Simulation summary

[r2SCAN+rVV10] free-standing (001) slab of polar orthorhombic (Pca21) Hf₀.₅Zr₀.₅O₂ with 6 cation layers, polar axis c, Hf and Zr in alternate planes, at +1.5% biaxial strain, with 1 × (OH⁻ added on the positive face and H⁺ added on the negative face) per 27 Å² cell (remark: not checked against measurements): tension-positive in-plane stress of the strain-matched bulk in the direction of the 5.11 Å cell edge = 6.87 GPa, in-plane stress perpendicular to the 5.11 Å cell edge in the bulk crystal at the same strain (tensile positive) = 6.54 GPa, absolute in-plane shear stress of the equally strained bulk along the 5.11 Å lattice vector = 0.04 GPa, tensile (+) or compressive (−) surface stress along the cell's 5.11 Å axis = 1.53 N/m, surface stress perpendicular to the 5.11 Å cell edge (tensile positive) = -0.57 N/m, absolute off-diagonal component of the surface stress tensor, with one axis along the 5.11 Å cell edge = 2.46 N/m